Simulation summary

Crystal  Symmetry  Case  Method  Remark  Workfunction [eV]
CaAu2AgAl2  P-3m1  (11-20) surface, 8.9 Å film  rMS-RPBEl  -  4.01
(010) Al4Cu3Ag2Ti surface  #8  film thickness 6.2 Å  optPBE-vdW  -  4.36
(110) Al4Ni5Zr surface  #123  film thickness 8.2 Å  DFT (LDA)  -  4.35
Zr2Al3  P4/m  (110) surface, 4.7 Å film  HSE12s  -  3.62
(11-20) SrBaF2 surface  #166  film thickness 8.8 Å  HISS+SOC  -  2.21
BaSr  -  (001) film, about 10 Å thick, with Ca for the outermost Sr  DFT (LDA)  -  2.59
(110) AuPt5 surface  #123  film thickness 9.9 Å  DFT-r2SCAN  -  5.68
(110) ZrSc4 surface  #87  film thickness 10.1 Å  DFT-HSE06  -  2.95
TaHfS2Te2  -  ultrathin sheet  DFT-PBEsol  -  4.59
MgTiZn2  -  (110) film, about 9 Å thick, with Cd for the outermost Mg  DFT (LDA)  -  4.87
(10-10) Ni3Ti3GeSi2 surface  #189  film thickness 21.0 Å  DFT-HSE06  -  3.53
(010) Ti2Zr3N5 surface  #71  film thickness 4.4 Å  HSE12s  -  2.56
(010) Al2CuAg2 surface  #44  film thickness 5.6 Å  DFT (LDA)  -  4.47
(11-20) In2AgNi2 surface  #156  film thickness 4.3 Å  HSEsol  -  4.31
Co2Pt3Ni4  C2/m  (100) surface, 10.4 Å film  DFT-HSE06  -  4.32
(110) AlPt2Mg surface  #123  film thickness 6.1 Å  DFT-r2SCAN  -  4.42
(10-10) In3AgPt2Y3 surface  #189  film thickness 20.0 Å  DFT-HSE06  -  3.42
ZnIrLa  -  (11-20)-cut slab, ~11 Å thick, outermost Ir replaced by Co  optB88-vdW  -  2.81
(001) GdP5 surface  #11  film thickness 5.2 Å  PBEsol+SOC  doubtful: the cells may differ in a second way, such as a distortion that only some of them made, so their differences needn't come from the stated change  4.80
(10-11) Co7Ta6 μ phase surface  -  film thickness 12.3 Å  N12  -  3.91
(001) Ni3CoFe surface  #63  film thickness 5.2 Å  DFT-HSE06  doubtful: the run may have ended in a false, metastable or unconverged electronic or spin state  4.44
(101) AlFe5Si4 surface  #123  film thickness 5.4 Å  PBEsol+SOC  -  4.54
(110) ZnRhRuTi surface  #99  film thickness 8.6 Å  DFT-r2SCAN  -  4.62
(010) AuLiP2 surface  #12  film thickness 11.3 Å  TM  -  4.82
(11-20) Zn4AuHf surface  #191  film thickness 4.3 Å  DFT-HSE06  -  4.14
(101) Cu3YSr2O6 surface  #123  film thickness 7.1 Å  DFT-r2SCAN  -  3.37
(0001) Mn3BaAs3 surface  #176  film thickness 10.2 Å  optB88-vdW  -  3.87
WV  -  (001)-cut slab, parent-cubic {110} orientation, thickness of about 9 Å, with replacement of the outermost vanadium by hafnium  MS-PBEl  -  4.55
ZrAgAl  P63/mmc  (11-20) surface, 6.8 Å film  MS0  -  4.40
Ti2Ta2Zn  Fmmm  (001) surface, 11.0 Å film  SOGGA  -  4.91
(110) Ag3La5 surface  #123  film thickness 10.6 Å  DFT-HSE06  -  2.87
(001) CrHfP surface  #62  film thickness 3.7 Å  vdW-DF-cx  -  3.73